Simulation summary

HSE06+D3 gives ScClF2 [C2/m] a calculated least direct gap of 5.76 eV, a density of 2.86 g/cm³ and an energy above competing phases of 32 meV/atom.
HSE06 gives Ca2PbSnSi2O10 [P21] a calculated least direct gap of 3.25 eV.
HSE06 predicts that BaMg3Ga2Ge2O10Cl2 [P21/m] has a calculated least direct gap of 5.63 eV, a density of 4.36 g/cm³ and an energy above competing phases of 32 meV/atom.
r²SCAN gives ZnBeGe2N4 [No. 82] a calculated least direct gap of 2.83 eV.